First-principles data

1. Fe₂Pd (No. 65): MACE-MPA-0 (machine-learned potential) heat of formation 0.03 eV atom⁻¹
2. CsNaHgSe₂ (No. 119): r2SCAN heat of formation -0.99 eV atom⁻¹
3. VAu₅ (No. 10): PBEsol heat of formation 0.02 eV atom⁻¹
4. CuH₄WNS₄ (No. 82): r2SCAN+rVV10 (remark: doubtful: it includes the strain energy of another functional's geometry) heat of formation -0.53 eV atom⁻¹
5. Pb₃CdSSe₃ (No. 8): PET-MAD-S 1.6 (machine-learned potential) heat of formation -0.68 eV atom⁻¹
6. InHf₂Ti (No. 123): LDA heat of formation -0.14 eV atom⁻¹
7. ordered Zn₀.₅Cd₀.₅Se₀.₂₅S₀.₇₅ (No. 1): BLYP heat of formation -0.67 eV atom⁻¹
8. K2H2I3Br (P3m1): PBEsol heat of formation -0.94 eV atom⁻¹
9. Pd₄Ge (No. 65): r2SCAN heat of formation -0.34 eV atom⁻¹
10. HgPb₃S₂Se₂ (No. 25): SCAN (remark: doubtful: it includes the strain energy of another functional's geometry) heat of formation -0.44 eV atom⁻¹
11. WMo₂STe₃Se₂ (No. 8): r2SCAN+rVV10 heat of formation -0.51 eV atom⁻¹
12. Rb₂MgICl₃ (No. 71): r2SCAN+D3(BJ)-ATM heat of formation -2.07 eV atom⁻¹